Computed values

Crystal, Space group, System, Theory, Result
Mn₂Au₅ (100) surface, #12, 9.0 Å film, DFT-PBEsol, surface energy per unit area 1.48 J/m^2
SbPO₅, #15, "Cl_O defect (site 3 of 3), 1 in 20", DFT (LDA), a-axis length 6.776 Å; b lattice parameter 8.408 Å; lattice parameter c 7.123 Å; average nearest-neighbor distance at the doped site 2.019 Å; relative change in mean atomic volume 6.349 %